Computed values

crystal & case & theory & shortest distance from the molecule's Si to the surface's Mo [Å] & shortest distance from the molecule's H to the surface's Mo [Å] & elongation of the molecule's most stretched Si-H bond on adsorption [%] & net Bader charge of the adsorbed molecule [e] \\
\hline
clean (110) surface of molybdenum & (diisopropylamino)silane adsorbed, A = 1.12 nm² per cell & r2SCAN+rVV10 & 2.51 & 1.79 & 17 & -0.64 \\